hydrogenated amorphous silicon (a-Si:H) containing 10% hydrogen (H12Si108 supercell), reaction Si-H + H2S → Si-SH + H2 of one molecule with one Si-H bond, at one 1.49 Å bond picked for a low transition state, with the attacked Si bonded to 1 H and 3 Si, and the leaving H to 1 Si | r²SCAN on r²SCAN+rVV10 geometries (remark: the same calculation in r2SCAN+rVV10 missed its lab check on reaction energies; a learned potential made the glass; some cells of the glass have a lower form) | overall reaction energy from the separated molecule and glass to the reacted glass and gaseous by-product (negative if exothermic) -0.17 eV
β-Si3N4(0001) with 6.0 NH2 and 6.0 NH per nm², etch step (*N)2(*NH)Si(CF3) + HF(g) + H2O(g) → (*N)2SiF(CF3) + *NH2 + H2O(g) (HF breaking the Si-N back bond (to *NH), with H2O as the proton's relay), 1.50 nm² cell | rev-vdW-DF2//r²SCAN+rVV10 (remark: not checked against measurements; the path runs on past a lower adduct) | E_rxn (non-interacting products minus non-interacting reactants) 1.24 eV | energy of the adsorbed products relative to the separated reactants 0.86 eV | energy required to desorb the volatile reaction product 0.38 eV
otherwise clean Si(001) surface in its 2×1 reconstruction under +1.5% in-plane strain, reaction SiH2Cl* → SiH2* + Cl* (decomposition of an adsorbed fragment; the group's Cl moves to a surface Si atom that is three or more bonds from its site, and its Si atom bonds to a surface Si atom that is two bonds from its site) at the two atoms of one dimer (Si-SiH2Cl and Si-Cl), 2.44 nm² cell | r²SCAN+rVV10 (remark: not checked against measurements; the reference surface relaxed to a lower form) | reaction energy to the product, at the best site found -0.76 eV
reaction H2O* + O* → 2 OH* on Al/Rh-terminated RhAl(110) precovered with 6.9 Al(CH3) per nm², 1.01 nm² cell | optB88-vdW//rev-vdW-DF2 (remark: not checked against measurements; an adsorbed state may be short-lived; the surface itself rearranges; the layer rearranges into a higher form than its reference, and a lower one may exist) | reaction energy with each species adsorbed separately -0.71 eV
dissociation of adsorbed Si2H6 to adsorbed SiH3SiH2 and H on Mo(110) with 2.3 preadsorbed acetylacetonate ligands per nm², 1.75 nm² cell, acac: acetylacetonate | r²SCAN+rVV10//rev-vdW-DF2 (remark: not checked against measurements; it may split as it lands; an adsorbed state may be short-lived; the layer has a lower arrangement that the search missed) | reaction energy with each species adsorbed separately -1.47 eV
dissociation of adsorbed N2O into adsorbed NO and N on CH2CHCH2-precovered Ru(0001) (2.9 CH2CHCH2 per nm²), 1.02 nm² cell | rev-vdW-DF2 (remark: not checked against measurements) | reaction energy with each species adsorbed separately -2.05 eV
surface step SiH4* + F* → SiH3* + HF* on the Si/Ti-terminated (0001) face of Ti5Si3 | r²SCAN+rVV10//rev-vdW-DF2 (remark: not checked against measurements; run without spin, with rev-vdW-DF2's change with spin added; the program warned about an electronic state) | reaction energy with each species adsorbed separately 2.52 eV
amorphous silicon oxyfluoride (SiOF) whose F atomic fraction is 7% (represented by Si36F8O68), reaction Si-O + H2S → Si-SH + H-O of one molecule with one Si-O bond, at one 1.59 Å bond picked as typical, with the attacked Si bonded to 1 F and 3 O, and the leaving O to 2 Si at an angle of 153° to the bond | rev-vdW-DF2 on r²SCAN+rVV10 geometries (remark: the same calculation in r2SCAN+rVV10 missed its lab check on reaction energies; the glass is a bond-switching model; the attacked bond doesn't fully break) | net reaction energy E_rxn (reference: molecule in vacuum and empty glass matrix, negative values favorable) 1.17 eV